First-principles data

compound; space group; functional; remark; Hf2Ni2AlSb–Hf2Ni2AlAs mixing energy (I-42d endmembers as reference) [meV/atom]
Hf4Ni4Al2SbAs; #82; WC; doubtful: it includes the strain energy of another functional's geometry; 7.601